First-principles data

Compound & Space group & System & Functional & Remark & Result \\
\hline
gaseous SeMe(SiH3) & - & name: methyl(silyl)selenium & binary-encounter-Bethe (BEB) theory on Hartree-Fock orbitals with an ωB97M-V threshold & not checked against measurements & electron-impact TICS at 70 eV 11.6 Å²; electron-impact TICS at 100 eV 10.8 Å²; electron-impact TICS at 200 eV 8.04 Å²; electron-impact TICS at 500 eV 4.49 Å²; electron-impact TICS at 1000 eV 2.66 Å² \\
baddeleyite-type hafnium oxide & - & pair made of a Ti atom occupying a Hf lattice site and an interstitial H atom (Ti$_{Hf}$–H$_{i}$), charge +1, atom: O with 1 H at 0.98 Å, 1 Ti at 2.13 Å and 2 Hf at 2.21 to 2.27 Å, 1.0 Å from the defect & HSE06 ΔSCF on r²SCAN geometries & such values missed their lab check & O 1s core-level shift relative to the same site in the perfect crystal 2.31 eV; ΔE$_B$(O 1s) relative to the perfect-crystal O site average 2.05 eV \\
amorphous In-Ga-Zn oxide (In:Ga:Zn = 2:1:1) & - & O atom (bonded to 3 In and 1 Ga; 3.21 Å from the defect) at interstitial H (charge +1; as a hydroxyl; nearest metals Zn at 2.3 Å, In at 2.6 Å, In at 2.7 Å, In at 2.9 Å and In at 2.9 Å) & HSE06 on r²SCAN geometries & such values missed their lab check; a learned potential made the glass & C_Q (e²qQ/h) of ¹⁷O -3.56 MHz \\
amorphous Al$_2$O$_3$ film surface with an areal OH density of 7.2/nm² & - & bis(cyclopentadienyl)dihydridomolybdenum adsorbed on a full inhibitor layer of aniline (bound by aniline + OH* → C6H6N* + H2O; 4.5 per nm²), 1.11 nm² cell & optB88-vdW//r²SCAN+rVV10 & not checked against measurements; one patch of a glass that a learned potential made; the slab has a lower form & energy change on adsorption of the intact molecule (negative if bound) -0.64 eV \\
vacant Al site on the Al-terminated (11$\bar{1}$) facet of CuAl in the C2/m structure & - & top atoms shifted to the lowest form found in the cut's own cell, cell with β = 125° & r²SCAN + transition-state theory with r²SCAN vibrations & this method missed its lab check on pure metals' adatoms; this form of the face wouldn't be stable in equilibrium; the path runs obliquely to this direction & log10 of the single-defect diffusivity transverse to [1$\bar{1}$0] in cm² s⁻¹ at 300 °C -8.8; log10 of the mass-transfer surface diffusivity δ$_s$·D$_s$ in cm^3/s across [1$\bar{1}$0] at 100 °C, stoichiometric composition -24.4; log10 of the mass-transfer surface diffusivity δ$_s$·D$_s$ in cm^3/s across [1$\bar{1}$0] at 300 °C, stoichiometric composition -19.2; log10 of the mass-transfer surface diffusivity δ$_s$·D$_s$ in cm^3/s across [1$\bar{1}$0] at 400 °C, stoichiometric composition -17.8 \\
bixbyite indium oxide & Ia$\bar{3}$, cubic & Au atom occupying an In lattice site (Au$_{In}$), S6-symmetric In site, charge +2, no free-carrier scattering, 1e20 defects/cm³ & HSE06 (partly with r²SCAN force constants) + T-matrix and Boltzmann transport & the same calculation in r2SCAN missed its lab check on dopants that give free carriers & mean inverse phonon lifetime at 0.5 THz from the defect mass difference alone 0.0077 ns⁻¹; mean inverse phonon lifetime at 1 THz from the defect mass difference alone 0.14 ns⁻¹; mean inverse phonon lifetime at 1.5 THz from the defect mass difference alone 0.91 ns⁻¹; mean inverse phonon lifetime at 2 THz from the defect mass difference alone 5.1 ns⁻¹; mean inverse phonon lifetime at 3 THz from the defect mass difference alone 37 ns⁻¹; mean inverse phonon lifetime at 4 THz from the defect mass difference alone 27 ns⁻¹ \\
Fe single atom + V_Se(top) in free-standing InSe monolayer & - & at its deepest site & r²SCAN+rVV10 & - & height above the mid-plane of the sheet 0.27 angstrom; net atomic charge of Fe from Bader analysis -0.05 e; Hirshfeld spin population of Fe, N↑ − N↓ 2.15 μ_B; M$_{tot}$ 2 μ_B; r$_{min}$(Fe–In) 2.53 angstrom \\
H2O adsorbed on hydroxylated wurtzite ZnO(10-10), with 3.0 terminal OH, 3.0 bridging OH and 3.0 H2O per nm² & - & coverage 0.75 per nm², intact & r²SCAN+rVV10 & - & net Bader charge of the adsorbate 0.00 e; ΔE$_{vac}$ on adsorption 0.12 eV \\
atomic Cl adsorbed on bare bixbyite Y2O3(111) & - & coverage 0.52 per nm² & HSE06-D3//r²SCAN+rVV10 & not checked against measurements; the gap nearly closes, so it's sensitive to the cell and method & E$_{ads}$ (negative for stable adsorption) -2.67 eV; adsorption energy using one-half the total energy of free Cl$_2$ as the zero -1.35 eV \\
the aqueous cleavage of the Si-Si bond of Si(SiH3)F2-SiH3 (a cluster model of silicon) by F⁻ with NH4⁺ & - & 3 further explicit waters, etchant at 1 mol/L, its parts already together, associative path & ωB97M-V/SMD//B3LYP-D4 & this method missed its lab check; the change with temperature is unreliable & Δ‡G at 80 °C (greatest increase from the reactants or any preceding local minimum) 61.5 kJ/mol; log10 of the Eyring rate constant per bond (s⁻¹) at 80 °C and 1 M preassociated etchant 3.8 \\
layer of Cl adatoms on the Si-terminated (10$\bar{1}$1) surface of hexagonal MoSi$_2$ & - & 1.07 nm² cell & rev-vdW-DF2 & the surface itself rearranges; may be far too high, as forms that rebuild the surface were set aside & electron work function at a surface coverage of 11.2 nm⁻² 5.59 eV; average Bader charge per adsorbate at a coverage of 11.2 nm⁻² -0.68 e; electron work function at a surface coverage of 12.2 nm⁻² 5.61 eV; average Bader charge per adsorbate at a coverage of 12.2 nm⁻² -0.69 e; electron work function at a surface coverage of 14.1 nm⁻² 5.70 eV; average Bader charge per adsorbate at a coverage of 14.1 nm⁻² -0.68 e \\
α-cristobalite SiO$_2$(101) with 4.9 Q³ silanols/nm² & - & C atom (in C3H7AlO; bonded to H, O and 2 C) of the adsorbed product of the step O-AlMe(OiPr)* + H → O-Al(OiPr)* + CH4 (earlier: AlMe2(OiPr) monomer binds at O-H and loses Me as CH4), coverage 0.61 per nm² & r²SCAN+rVV10 & the product may have lower forms & bond distance R(C–H) 1.10 angstrom; bond distance R(C–O) 1.44 angstrom; length of the C–C bond 1.52 angstrom; vertical position with respect to the top non-H surface atom prior to adsorption 2.2 angstrom \\
TaF$_3$* → TaF$_2$* + F* on the Si-terminated TaSi$_2$(10$\bar{1}$2) surface & - & - & rev-vdW-DF2 & this method puts whole depositions too far uphill & reaction energy at infinite separation of the adsorbed species -0.16 eV \\
Σ7 (0001) twist grain boundary in hcp Ru & - & - & RPBE & not checked against measurements & work of separation (W$_{sep}$) 3.76 J/m2 \\
Al vacancy on Li-terminated L12 Al3Li(100) & - & top atoms shifted to the lowest form found in the cut's own cell & RPBE + transition-state theory with r²SCAN vibrations & the same calculation in r2SCAN missed its lab check on pure metals' adatoms; this form of the face wouldn't be stable in equilibrium & log10 of the surface-defect hopping diffusivity in cm²/s at 300 °C -6.7 \\
SiO$_2$/Si(001) stack compressed biaxially by 1.5% & - & Si dangling bond (backed by three Si, a centre of the Pb family) (charge 0; spin moment 1 μB; 0.9 Å into the Si from the interface; nearest its centre are Si at 0.0 Å, Si at 2.3 Å and Si at 2.3 Å) in a stack & PBEsol on HSE06 geometries & atoms' shifts narrowly missed their lab check; one small model of the interface & initial-state Si 2p binding energy shift due to the defect, for a single atom 4.0 Å from the defect centre -0.02 eV; mean initial-state O 1s core-electron binding energy shift (ΔCEBE) induced by the defect on 2 atoms lying 4.1 Å from its centre -0.01 eV \\
Pca2₁ HfO$_2$ with 18.8% La on cation sites, compensated by vacancies on 4.69% of O sites & - & stress-free, one quasi-random Hf26La6O61 cell, single domain, axis 1 the long one and 3 along the polarization as counted from fluorite & HSE06 hybrid DFT & not checked against measurements; the polar phase is strongly distorted & piezoelectric constant e$_{33}$ -0.83 C m⁻²; piezoelectric constant e$_{31}$ -1.04 C m⁻²; piezoelectric constant e$_{32}$ -0.72 C m⁻²; piezoelectric constant e$_{15}$ -0.02 C m⁻²; piezoelectric constant e$_{24}$ 0.33 C m⁻² \\
amorphous phase of In-Ga-Zn-O with 1:4:1 cation stoichiometry & - & O atom (bonded to 1 In, 1 Ga and 1 Zn; 2.39 Å from the defect) at an O vacancy (charge +2; the missing O was bonded to 2 In and 1 Ga; nearest metals Ga at 2.2 Å, In at 2.5 Å, In at 2.6 Å, Ga at 3.1 Å and In at 3.4 Å) & LAK on r²SCAN geometries & such values missed their lab check; a learned potential made the glass & C_Q (e²qQ/h) of ¹⁷O 4.96 MHz \\
the gas-phase reaction Si(allyl)(OMe)3 → Si(OMe)3 + allyl & - & - & ωB97M(2)//PBE0-D3(BJ) & not checked against measurements & ΔH$_{diss}$(298 K) of the bond 343.3 kJ/mol \\
B-tantalum pentoxide & - & Ir atom occupying a Ta lattice site (Ir$_{Ta}$) & DD-RSH-CAM & spin-orbit coupling matters here, and is left out; less sure for a partly filled d or f shell; a charge may not be stable & E(3+/2+) - E$_{VBM}$ 1.36 eV; E$_{CBM}$ - E(3+/2+) 4.29 eV; E(2+/+) - E$_{VBM}$ 1.38 eV; E$_{CBM}$ - E(2+/+) 4.27 eV \\
the gas-phase reaction Y(MeCp)3 + H2O → Y(MeCp)2(OH) + MeCpH & - & - & transition-state theory on ωB97M-V//PBE0-D3(BJ) & not checked against measurements; the saddle lies below the separated products; the barrier from the reactants' complex may be much higher & log10 of the effective first-order rate constant in s⁻¹ for 100 Pa of coreactant at 200 °C 1.6; log10 of the effective first-order rate constant in s⁻¹ for 100 Pa of coreactant at 300 °C 1.8; log10 of the effective first-order rate constant in s⁻¹ for 100 Pa of coreactant at 400 °C 2.0 \\
O interstitial in a TiN(001)/amorphous SiO$_2$/TiN(001) stack with 1.7 additional O per nm² & - & 2.2 Å inside the electrode from interface 1, 8.6×10¹³ per cm² & LAK & one site in one model; the defect moves or rebonds away from this site; not checked against measurements & defect formation energy for electrons exchanged with the electrode Fermi level, with respect to O$_2$ molecules -2.19 eV \\
gaseous GeH3F⁻ & - & doublet, anion of: fluorogermane & ωB97X-D3(BJ) & the ion is at best metastable & largest hydrogen–germanium–hydrogen bond angle 105 degrees \\
rock-salt lutetium monosulfide & Fm$\bar{3}$m, cubic & - & r²SCAN + Boltzmann transport with electron-phonon scattering & this method missed its lab check; the phonons aren't converged & resistivity due to electron-phonon scattering at 295 K 26.2 μΩ cm; electron mean free path λ at 295 K, from the ρλ product and the phonon-limited resistivity 3.56 nm \\